Calculated properties

formula	symmetry	system	functional	remark	result
Pt2RhCu5	I4/mmm	-	DFT (PBEsol)	-	density of electronic states g(E) within roughly 0.2 eV on either side of the Fermi level 0.860 states/eV per atom
BaZn2GeAl	I4mm	cell parameters taken from BaZn2GeSi	DFT-LDA	-	density of electronic states g(E) within roughly 0.2 eV on either side of the Fermi level 0.341 states/eV per atom
Nb5VMo2	C2	-	DFT (PBEsol)	-	density of electronic states g(E) within roughly 0.2 eV on either side of the Fermi level 1.031 states/eV per atom
TiSnTaSe6	P3m1	biaxially strained by +1% in the (10-10) plane	rev-vdW-DF2	-	density of electronic states g(E) within roughly 0.2 eV on either side of the Fermi level 0.368 states/eV per atom
TaNbCN	R3m	-	HISS	-	density of electronic states g(E) within roughly 0.2 eV on either side of the Fermi level 0.204 states/eV per atom; average Fermi velocity 10.40 10⁵ m/s
W2S	P4/nmm	-	GFN1-xTB (tight binding)	doubtful: it relaxed to a cell whose proportions differ from the given one's by over 8%	density of electronic states g(E) within roughly 0.2 eV on either side of the Fermi level 0.758 states/eV per atom
CaAu5Zn	I-4m2	on the lattice of SrAu5Zn	HSE06 hybrid DFT	doubtful	density of electronic states g(E) within roughly 0.2 eV on either side of the Fermi level 0.313 states/eV per atom
ZrNiCuSi2	I-4m2	-	r2SCAN+rVV10	-	density of electronic states g(E) within roughly 0.2 eV on either side of the Fermi level 0.261 states/eV per atom
ordered Lu2P0.5As0.5Bi	P2/m	-	BEEF-vdW	-	density of electronic states g(E) within roughly 0.2 eV on either side of the Fermi level 0.215 states/eV per atom
GaAlO2	R-3m	+1.2% uniaxial strain along [1-100]	r2SCAN meta-GGA	-	density of electronic states g(E) within roughly 0.2 eV on either side of the Fermi level 0.011 states/eV per atom; elastic strain energy 1.523 meV/atom; uniaxial normal stress (compression negative) 3.898 GPa
HRhTe2	Pmn2_1	-	rVV10	-	density of electronic states g(E) within roughly 0.2 eV on either side of the Fermi level 0.346 states/eV per atom; G_VRH 17.93 GPa; VRH Young's modulus 44.84 GPa; ν (Hill average) 0.251
Zr3CN	R-3	-	BLYP	-	density of electronic states g(E) within roughly 0.2 eV on either side of the Fermi level 0.770 states/eV per atom
PdAuZn	Cm	-	DFT-LDA	-	density of electronic states g(E) within roughly 0.2 eV on either side of the Fermi level 0.225 states/eV per atom
Mo2Co3Ag	P-6m2	cell parameters taken from Mo2Co3Ni	AM05	-	density of electronic states g(E) within roughly 0.2 eV on either side of the Fermi level 0.943 states/eV per atom
LuCo2Ge2	I4/mmm	-	PBEsol+U	-	density of electronic states g(E) within roughly 0.2 eV on either side of the Fermi level 0.604 states/eV per atom
HfZrCoNi	Amm2	+2% (001) biaxial strain, out-of-plane dimension fixed	r2SCAN+rVV10	-	density of electronic states g(E) within roughly 0.2 eV on either side of the Fermi level 0.818 states/eV per atom; average Fermi velocity 2.951 10⁵ m/s; elastic strain energy 12.59 meV/atom; average in-plane stress (tensile positive) 6.031 GPa